First-principles data

Q: What does harmonic transition-state theory on optB88-vdW//rev-vdW-DF2 give for Al(N(CH3)2)3I* → Al(N(CH3)2)3* + I* on the Al-terminated θ-CuAl2(001) surface (remark: the same calculation in rev-vdW-DF2 missed its lab check on barriers)?
A: The log10 of the forward rate constant in s⁻¹ (200 °C) is 4.9, the log10 of the forward rate constant in s⁻¹ (300 °C) is 6.4, the log10 of the forward rate constant in s⁻¹ (400 °C) is 7.4 and the log10 of the backward rate constant in s⁻¹ (300 °C, per site at unit coverages) is 5.7.